Simulation summary

DFT-PBEsol gives NiPdTl₁₂ [I4/mmm, tetragonal] (remark: doubtful: the cell and its end members may not have kept one structure) a formation energy referenced to the P4/mmm phases of PdTl₆ and NiTl₆ of 0.257 meV/atom.